Calculated properties

| Formula | Space group | System | Functional | Remark | Result |
|---|---|---|---|---|---|
| the reaction RhCp(CO)2* + O* → Rh(cyclo[CCHCHCHCH])(CO)2* + OH* on Rh(211) precovered with 7.9 O per nm² | - | 1.78 nm² cell | RPBE//rev-vdW-DF2 | the layer rearranges into a higher form than its reference, and a lower one may exist; an adsorbate's ring lies on the surface, and has nearly left its metal; the barrier may be too high, as the path starts above the reactants' lowest state | activation barrier from the separately adsorbed reactants 1.90 eV |
| β-trisilicon tetranitride | - | (B_Si–C_Si) defect complex, total spin moment of 1 μB in the 0 charge state and 0 μB in the -1 charge state, with a metastable structure in the -1 charge state | DD-r²SCAN | the pair isn't bound at some charges; such values missed their lab check | relaxation energy (charge 0, from the geometry of charge -1) 0.95 eV; Huang Rhys factor (charge 0, from the geometry of charge -1) 12; effective phonon energy (charge 0, along the 0/-1 configuration coordinate) 68 meV; relaxation energy (charge -1, from the geometry of charge 0) 1.01 eV; Huang Rhys factor (charge -1, from the geometry of charge 0) 12; effective phonon energy (charge -1, along the 0/-1 configuration coordinate) 75 meV |
| aqueous oxidation of the Si-H bond of Si-H at a corner of a ten-atom cage cut from silicon and capped with H, as on a (111) face (a cluster model of silicon) by peracetic acid with HF | - | 3 additional explicit water molecules, 1 M preassociated etchant, single-step oxidation | r²SCAN-D4/SMD//B3LYP-D4 | this method missed its lab check | Gibbs energy of the reactant complex relative to the separated reactants (25 °C) 27.3 kJ/mol; Gibbs energy of the transition state relative to the separated reactants (Si-O forms, H-O forms, Si-H breaks, O-O breaks and 2 H transfers, 25 °C) 84.7 kJ/mol; Gibbs energy of the product complex relative to the separated reactants (25 °C) -376.8 kJ/mol |
| GaN(0001) with three Cl for every four top Ga atoms | - | one impact of a neutral 15 eV Ar atom, incident normally, aim point 0.1 Å from the uppermost atom, Cl, path passing Cl 2.1 Å above the top at 0.13 Å and Ga at the top at 0.40 Å, slab at 0 K | r²SCAN molecular dynamics | the total energy wasn't well conserved; one trajectory, not a mean | kinetic energy of the atoms that stay (at the run's end, after 337 fs) 5.44 eV; gain in potential energy (at the run's end, after 337 fs) 5.35 eV; energy carried off by the damping that stands for the surrounding solid (at the run's end, after 337 fs) 2.48 eV |
| SiCl4(ads) → SiCl3(ads) + Cl(ads) on C54 TiSi2(111) (Si termination, N(CH3)2 precoverage 3.7 nm⁻²) | - | lateral cell area: 1.36 nm² | harmonic transition-state theory on r²SCAN+rVV10//rev-vdW-DF2 | the same calculation in rev-vdW-DF2 missed its lab check on clean surfaces' barriers; the barrier may be too high, as the path starts above the reactants' lowest state; may be too fast, as any rise to the separated fragments isn't counted | log10 of the forward rate constant in s⁻¹ (200 °C) -1.8; log10 of the forward rate constant in s⁻¹ (300 °C) 0.8; log10 of the forward rate constant in s⁻¹ (400 °C) 2.6; log10 of the reaction probability per collision from the gas (300 °C, if the layer doesn't block it) -12.1 |
| amorphous In-Ga-Zn oxide (In:Ga:Zn = 1:4:1) | - | O atom (bonded to 3 Ga and 1 Zn; to 3 Ga and 2 Zn without the defect; 3.64 Å from the defect) at an O vacancy holding one H (charge -1; as H on metal; the missing O was bonded to 1 In, 2 Ga and 1 Zn; nearest metals Ga at 1.7 Å, Zn at 2.1 Å, In at 2.3 Å, Ga at 2.6 Å and Ga at 3.4 Å) | LAK on r²SCAN geometries | such values missed their lab check; a learned potential made the glass; metals trap two of the electrons, and in HSE06 such forms are almost never as stable as charge +1; includes a lasting rearrangement of the glass | quadrupole coupling C_Q of ¹⁷O 2.95 MHz |
| Mo(110) with no preadsorbed species | - | band of the antisymmetric deformation of CH3 bonded to N (2 modes per cell) at the reacting site after the step NMe2* → NMe* + CH3* (earlier: NMe2 is adsorbed alone), A_cell = 1.1 nm² | rev-vdW-DF2 | such values missed their lab check in r2SCAN+rVV10; the product may have lower forms | harmonic wavenumber (intensity-weighted mean) 1419 cm-1 |
| 4H-carborundum | - | (Be_Si–F_i) defect complex, 4H polytype, charge -1, C1 symmetry, local vibrational mode: the highest of 5, mainly a stretch of C-F | RPBE at r²SCAN's lattice | may lie within the host's longitudinal optical band | harmonic wavenumber 951 cm-1 |
| hydroxylated monoclinic ZrO2(-111), with 4.5 bridging OH per nm² | - | Si atom (bonded to 4 Cl, and to 2 O of the surface) of intact adsorbed SiCl4, coverage 0.75 per nm² | r²SCAN+rVV10 | partly dissociated, with a bond stretched by over 18%; a bond of the surface opens | shortest bond length Si-Cl 2.15 Å; longest bond length Si-Cl 2.47 Å; shortest bond length Si-O (to the surface) 1.74 Å; longest bond length Si-O (to the surface) 1.75 Å; height above the adsorbate-free surface's top heavy atom 1.1 Å |
| θ-Al2O3 | C2/m | N on O's site next to interstitial H, in its lowest form at each charge | HSE06 | the pair may not be bound; its two charges lie on unlike sites or axes; not checked against measurements | transition level above the valence band top at a hydrostatic volume change of -1.5% (0/-2) 5.863 eV; transition level above the valence band top at a hydrostatic volume change of +1.5% (0/-2) 5.744 eV; transition level above the valence band top at -2% biaxial strain in the (001) plane (0/-2) 5.878 eV; transition level above the valence band top at +2% biaxial strain in the (001) plane (0/-2) 5.719 eV; transition level above the valence band top at -1% strain under uniaxial stress along [100] (0/-2) 5.815 eV; transition level above the valence band top at +1% strain under uniaxial stress along [100] (0/-2) 5.793 eV |
| InP (indium monophosphide) | F-43m, cubic | P PKA, 10.9 eV transferred to an atom coordinated to 4 In, single event, 144 atoms per cell, 0 K, initial momentum along [0.75 0.4 1], 54° off the direction to a bonded atom, P lying 3.9 Å downrange at a lateral offset of 1.4 Å | RPBE on r²SCAN geometries | not checked against measurements; may be off, as a trajectory didn't conserve energy well | potential energy over the perfect crystal's (at the trajectory's highest frame) 8.34 eV |
| 2H-molybdenum(IV) selenide | - | I_Se | HSE06 | a charge may not be stable; this method missed its lab check | lowest stable charge -1 e |
| CH3CH2I* → CH3CHI* + H* on Ir(111) precovered with 11.6 F/nm² | - | lateral cell area: 1.03 nm² | RPBE//rev-vdW-DF2 | not checked against measurements | reaction energy (each species adsorbed separately) 0.63 eV |
| AlSb | F-43m | Er on Al's site | r²SCAN+rVV10 with HSE06 band edges | - | only stable charge 0.00 e |
| Al substituting for Si at the tetragonal MoSi2(110)/Ta-terminated WC-type TaN(0001) coincidence interface | - | 1 solute per 0.71 nm², 4:9 surface unit cell match, twist angle 0.1°, TaN strain 2.8% and 2.5% | r²SCAN | not checked against measurements; an idealized interface, with no sites tried inside the TaN; the host has moments that may be an artifact; the conductor would break within itself first | free-surface segregation energy from a substitutional site in bulk MoSi2 (negative if bound) (solute on the MoSi2 fracture surface) -0.28 eV |
| gaseous TiCl3(dmae) | - | name: trichloro(2-dimethylaminoethoxo)titanium | binary-encounter-Bethe (BEB) theory on G0W0 levels//ωB97X-D3(BJ) | not checked against measurements | peak total electron-impact ionization cross section 29.0 Å²; electron energy at the peak of the ionization cross section 74 eV |
| thermal Ni ALD on Ni(111) with Ni(tmeda)Cl2 as the precursor and CH3OH as the co-reactant | - | doses: 10 Pa for 2 s then 100 Pa for 10 s, with 5 s purges, tmeda: tetramethylethylenediamine | a mean-field microkinetic model on RPBE//rev-vdW-DF2 (worse than guessing on published processes) | this model missed its lab check; the model has no sink for the precursor's carbon, so any that stays limits growth; the precursor may be bound too weakly, as this method favours another spin; unlimited, CVD-like growth from an endless supply of gas, with solid C favoured | net Ni growth per cycle (400 °C) 1.3 atoms/nm² |
| zinc-blende SiGe | F-43m | Mn on Si's site, an ordered alloy, charge +1, spin 1, about Td symmetry, nucleus: Ge with 4 Si at 2.40 to 2.41 Å, 6.07 Å from the atom with the most spin, mean of 12 alike | DD-PBE0 on HSE06 geometries | may be spin-contaminated | net spin on the atom (in its Voronoi cell) -0.019 electrons |
| non-polar orthorhombic (Pbcn) ZrO2 with N on 3.12% of the anion sites and Cl on 3.12% of the anion sites | - | σ = 0, Zr32O60N2Cl2 supercell | r²SCAN+rVV10 | - | mean Bader charge of Zr 2.68 e; mean Bader charge of O -1.35 e; mean Bader charge of N -1.74 e; mean Bader charge of Cl -0.71 e |
| the aqueous cleavage of the Si-Br bond of Si(SiH3)3-Br (a cluster model of silicon after a halogen's etch) by OH⁻ | - | no further explicit waters, etchant at 1 mol/L, direct path with no adduct | PBE0-D3(BJ)/SMD//B3LYP-D4 | this method missed its lab check; no saddle was found, so a constrained structure stands in for it; with so few waters the separated reactants lie too high, so the etchant seems too reactive | Gibbs energy of the transition state relative to the separated reactants (Si-O forms and Si-Br breaks, 25 °C) 21.7 kJ/mol |
| Ge(110) surface with each topmost Ge atom bonded to one F atom | - | etch step (*Ge)GeF3 + *Ge-F → *Ge + *Ge + GeF4(g) (GeF4 leaving, with a neighbour's F; once the site has reacted with 2 F2), 1.36 nm² slab model | r²SCAN+rVV10 | its k-points omit Γ, so the gap may be too wide; may include the relief of strain in an etched pit; other bonds change too | highest occupied level of the slab (after the step, with any gaseous product gone, relative to vacuum) -7.25 eV; lowest unoccupied level of the slab (after the step, with any gaseous product gone, relative to vacuum) -5.85 eV |
| bare HfO2(-111) (monoclinic) | - | reaction SiH4 → SiH3* + H* (dissociative adsorption), lateral cell size 1.31 nm² | transition-state theory on rev-vdW-DF2//r²SCAN+rVV10 | r2SCAN+rVV10 missed its lab check on barriers; a higher saddle may lie on the way | log10 of the rate of crossing the barrier in s⁻¹ (from the gas at 1 Torr, per free site, 300 °C) 4.6; log10 of the rate of crossing the barrier in s⁻¹ (from the gas at 1 Torr, per free site, 400 °C) 4.2; log10 of the rate constant of crossing the barrier in s⁻¹ (from the adsorbed state, 100 °C) 11.3; log10 of the rate constant of crossing the barrier in s⁻¹ (from the adsorbed state, 200 °C) 11.7; log10 of the rate constant of crossing the barrier in s⁻¹ (from the adsorbed state, 300 °C) 12.0 |
| CuAu-type InGaAs2 | - | Tc on Ga's site, In and Ga in alternate (001) planes (the real alloy is mostly random), charge 0 | r²SCAN | such values missed their lab check, which had only other elements; one k-point can split like atoms by about 0.3 eV | initial-state Ga 2p binding-energy shift from the perfect crystal (mean over 4 atoms 4.1 Å from the defect's centre) -0.06 eV; initial-state In 3d binding-energy shift from the perfect crystal (mean over 7 atoms 4.2 Å from the defect's centre) -0.04 eV |
| CoSi (cobalt monosilicide) | P213, cubic | V_Co–H complex, H neighboring 2 Co and 1 Si, vacancy creation included, reference states: H2(g) for added H, elemental cobalt for removed Co | RPBE on rescaled r²SCAN geometries | not checked against measurements | solution energy (without zero-point energy) 2.08 eV; solution energy (with zero-point energy from r2SCAN) 2.13 eV |